DFT results

- hydroxylated (101) face of α-cristobalite SiO$_2$ with 4.9 OH nm⁻² present as single silanols, band of the Si-O stretch of OH bonded to Si (mixed with the bend of OH bonded to Si; motion of the slab's own bonds; 7 modes per cell) at the reacting site before the step O-SiMe3* + BCl3 → O-BCl2* + SiMe3Cl (earlier: SiMe3(NMe2) binds at O-H and loses NMe2 as HNMe2), A$_{cell}$ = 1.6 nm²: rev-vdW-DF2 mean length of the stretching bonds 1.645 Å